Calculated properties

- gas-phase ion-pair formation e⁻ + SnMe2(NMe2) → SnMe2⁻ + NMe2⁺ (rearranged) + e⁻: r2SCAN-D4//ωB97X-D3(BJ) (remark: not checked against measurements) Eth (thermochemical, 0 K) 6.69 eV
- gas-phase dissociative ionization e⁻ + SeCl(OSiMe3) → Se(OSiMe3) + Cl⁺ + 2 e⁻: CCSD(T)//ωB97X-D3(BJ) (remark: not checked against measurements) Eth (thermochemical, 0 K) 15.52 eV
- the gas-phase dissociative electron attachment e⁻ + VH(vinyl)3 → VH(vinyl)2⁻ (rearranged) + C2H3: r2SCAN-D4//ωB97X-D3(BJ) (remark: not checked against measurements) Eth (thermochemical, 0 K) 1.30 eV
- gas-phase dissociative ionization e⁻ + ScCp2(SiH3) → ScCp(SiH3)⁺ + Cp + 2 e⁻: ωB97M-V//ωB97X-D3(BJ) (remark: not checked against measurements) Eth (thermochemical, 0 K) 10.48 eV